Cu1 O1 Tl1 [Pmmm, orthorhombic]; MACE-MPA-0 (machine-learned potential); GH: 11.40 GPa; polycrystalline Young's modulus (Hill): 31.55 GPa; highest zone-center phonon frequency of the computed cell: 725.4 cm⁻¹; Poisson's ratio from the Hill-averaged bulk and shear moduli: 0.384
Sc2SeTe2 [R3m]; MACE-MPA-0+D3(BJ) (machine-learned potential); GH: 21.34 GPa; polycrystalline Young's modulus (Hill): 50.83 GPa; c11: 77.29 GPa; c12: 11.55 GPa; c13: 6.00 GPa; c33: 51.00 GPa
Al3 As2 Sb1 [P3m1, trigonal]; PET-OMat-S+D3(BJ) (machine-learned potential); GH: 34.67 GPa; polycrystalline Young's modulus (Hill): 88.36 GPa; c11: 116.6 GPa; c12: 41.02 GPa; c13: 35.57 GPa; c33: 129.6 GPa
B2 CoAl [Pm-3m, cubic]; CHGNet 0.3.0 (machine-learned potential); GH: 55.68 GPa; polycrystalline Young's modulus (Hill): 150.6 GPa; c11: 225.5 GPa; c12: 142.6 GPa; c44: 67.83 GPa; Poisson's ratio from the Hill-averaged bulk and shear moduli: 0.352 [lab value: Young's modulus = 300 GPa]
B6 Nd1 [Pm-3m, cubic]; MACE-MPA-0 (machine-learned potential); GH: 90.65 GPa; polycrystalline Young's modulus (Hill): 236.2 GPa; c11: 404.2 GPa; c12: 97.88 GPa; c44: 62.90 GPa [lab value: C11 = 469 GPa (single crystal, 200 K, ultrasonic), C12 = 73 GPa (single crystal, 200 K, ultrasonic), C44 = 59 GPa (single crystal, 200 K, ultrasonic)]
HfCrCN [P3m1]; MACE-MPA-0 (machine-learned potential); GH: 95.75 GPa; polycrystalline Young's modulus (Hill): 250.1 GPa; c11: 351.0 GPa; c12: 120.2 GPa; c13: 126.3 GPa; c33: 518.0 GPa
CsCl-type RuSi [Pm-3m, cubic]; PET-OMAD-S (machine-learned potential); GH: 113.6 GPa; polycrystalline Young's modulus (Hill): 295.8 GPa; energy per atom referenced to the P213 structure: -13.34 meV per atom
ideal beta-cristobalite GeO2 [Fd-3m, cubic]; DFT-PBE; GH: 31.56 GPa; polycrystalline Young's modulus (Hill): 86.23 GPa; c11: 128.8 GPa; c12: 96.31 GPa; c44: 49.17 GPa [lab value: GeO2 (amorphous, glass): Young's modulus = 43.3 GPa; GeO2 (rutile structure, P42/mnm): shear modulus = 150.8 GPa (298 K, isotropic average)]
niningerite (MgS); MACE-MPA-0 (machine-learned potential); GH: 49.31 GPa; polycrystalline Young's modulus (Hill): 121.2 GPa; c11: 131.5 GPa; c12: 46.29 GPa; c44: 54.36 GPa; Poisson's ratio from the Hill-averaged bulk and shear moduli: 0.230
marcasite-type RuAs2 [Pnnm]; PET-OMAD-S+D3(BJ) (machine-learned potential); GH: 106.0 GPa; polycrystalline Young's modulus (Hill): 261.3 GPa
GeSi5 [P3m1]; DFT-PBEsol; GH: 60.41 GPa; polycrystalline Young's modulus (Hill): 148.0 GPa; c11: 178.1 GPa; c12: 50.37 GPa; c13: 40.98 GPa
Hf2CoNi3Si4 [C222]; MACE-MPA-0 (machine-learned potential); GH: 81.85 GPa; polycrystalline Young's modulus (Hill): 211.0 GPa; Poisson's ratio from the Hill-averaged bulk and shear moduli: 0.289; isotropic aggregate VP: 5.665 km/s; S-wave velocity of the polycrystalline material: 3.086 km/s; Debye temperature ΘD from the average sound velocity: 429.2 K